Simulation summary

Formula	System	Method	Remark	O K-edge absorption onset at a cross section of 0.25 Mb [eV]	Normalized first moment of the O K-edge XAS spectrum over 528–548 eV [eV]	O K-edge XAS peak position (1st of 3 peaks) [eV]	O K-edge photoabsorption peak location (no. 2 of 3) [eV]	hν at O K-edge XAS peak 3 of 3 [eV]
amorphous InGaZnO4 with a low mass density of 5.53 g cm⁻³	O atom (neighbours Ga at 1.94 Å (which has 5 O), Zn at 2.02 Å (4 O), In at 2.11 Å (5 O), Zn at 2.27 Å (5 O)), quenched sample no. 4, free of defects, convolved with a 1 eV broadening function, energies calibrated on the observed peak of ZnO	r²SCAN with half a core hole	such values missed their lab check; a learned potential made the glass	531.67	538.66	533.8	535.9	541.8